Calculated properties

crystal & symmetry & system & functional & remark & result \\
\hline
Y$_{3}$Al$_{5}$O$_{12}$ garnet & - & As$_{Al}$, on the 16a site with 6 O neighbours at a mean 1.92 Å & DD-RSH-CAM & - & nearest-neighbour As–O distance, charge state +2 1.83 Å; arsenic displacement from the lattice site in the +2 charge state 0.00 Å; nearest-neighbour As–O distance, charge state 0 2.08 Å; arsenic displacement from the lattice site in the 0 charge state 0.01 Å \\
zeta-diniobium pentoxide & - & As$_{O}$, on the 8f site with 2 Nb neighbours at a mean 1.94 Å & DFT (r2SCAN) & - & nearest-neighbour As–O distance, charge state +5 1.73 Å; arsenic displacement from the lattice site in the +5 charge state 1.42 Å; nearest-neighbour As–O distance, charge state +3 1.80 Å; arsenic displacement from the lattice site in the +3 charge state 1.24 Å; nearest-neighbour As–Nb distance, charge state -1 2.26 Å; arsenic displacement from the lattice site in the -1 charge state 0.43 Å \\
tetragonal perovskite barium metatitanate & - & As$_{Ba}$ & hybrid DFT (HSE06) & the perfect host is probably unstable at 0 K & nearest-neighbour As–O distance, charge state +3 1.73 Å; arsenic displacement from the lattice site in the +3 charge state 1.41 Å; nearest-neighbour As–O distance, charge state +2 1.83 Å; arsenic displacement from the lattice site in the +2 charge state 1.17 Å; nearest-neighbour As–O distance, charge state +1 1.83 Å; arsenic displacement from the lattice site in the +1 charge state 0.96 Å \\
bixbyite yttrium sesquioxide & - & As$_{Y}$, on the 8a site with 6 O neighbours at a mean 2.28 Å & DD-RSH-CAM & - & nearest-neighbour As–O distance, charge state +2 1.88 Å; arsenic displacement from the lattice site in the +2 charge state 0.00 Å; nearest-neighbour As–O distance, charge state 0 1.82 Å; arsenic displacement from the lattice site in the 0 charge state 0.47 Å; nearest-neighbour As–O distance, charge state -2 2.12 Å; arsenic displacement from the lattice site in the -2 charge state 1.00 Å \\
ferroelectric LiTaO3 & R3c & As on O's site & hybrid DFT (HSE06) & - & nearest-neighbour As–O distance, charge state +3 1.79 Å; arsenic displacement from the lattice site in the +3 charge state 1.29 Å; nearest-neighbour As–O distance, charge state +1 1.95 Å; arsenic displacement from the lattice site in the +1 charge state 0.78 Å; nearest-neighbour As–Li distance, charge state -1 2.28 Å; arsenic displacement from the lattice site in the -1 charge state 0.63 Å \\